DFT results

RPA@PBEsol//r²SCAN+rVV10 gives SiH₄ on the fluorinated anatase TiO₂(101) surface, terminal F 5.2 nm⁻², bridging F 5.2 nm⁻² (coverage 0.86 per nm², intact) (remark: not checked against measurements) an adsorption energy, negative when adsorption is favourable of -0.14 eV.
TASK predicts that hydrogen interstitial near the heterointerface of an amorphous Al₂O₃ film on amorphous In₃GaZn₂O₈ (0.2 Å into the amorphous Al2O3 from interface 2, bonded to 1 O at charge +1, bonded to 1 Ga at charge -1) (remark: one site in one model; one charge is only metastable; the H stays a proton, with its electrons on the stack's own atoms; its depth differs with its charge; the same calculation in HSE06 missed its lab check) has a Fermi level above the amorphous In₃GaZn₂O₈ VBM at which charge states +1 and 0 have equal formation energy of 4.03 eV.